DFT results

We ran r²SCAN+rVV10 on a Cl atom (bonded to 2 Zr of the surface) of reacted Cl2 (split into Cl (on O) and Cl (on Zr)) on bare monoclinic ZrO2(-111) (coverage 0.75 per nm²) (remark: other products may be lower) and found that its shortest Cl(adsorbate)–Zr(surface) bond length is 2.58 Å, its longest Cl–Zr bond length to the surface is 3.01 Å and its height above the topmost non-hydrogen atom of the adsorbate-free surface is 0.9 Å.